The reaction [C8H17O3P]H* + RuO4 → [C8H17O3P]ORuO2(OH)* at a full inhibitor layer of octylphosphonic acid (bound by OctPO3H2 + OH* → PC8H18O3* + H2O; 0.7 per nm²) on methylated amorphous SiO₂ with 2.8 Si-CH₃/nm² and 1.4 OH/nm² (model of SiOCH) (1.45 nm² supercell) was studied in optB88-vdW//r2SCAN+rVV10 (remark: not checked against measurements; one patch of a glass that a learned potential made; the slab may have a lower form), where its transition-state energy relative to the separated reactants equals 0.53 eV, its surface reaction barrier starting from the adsorbed state equals 1.02 eV and its E(adsorbed products) − E(separated reactants) equals -1.33 eV.